Computed values

DFT-r2SCAN gives hydrogen atom occupying an interstitial hole at the (110) twin grain boundary in MnP-type NiSi (one solute atom per 0.68 nm²) (remark: not checked against measurements) a most negative segregation energy from an interstitial site in bulk NiSi (negative if segregation is favoured) of -0.06 eV.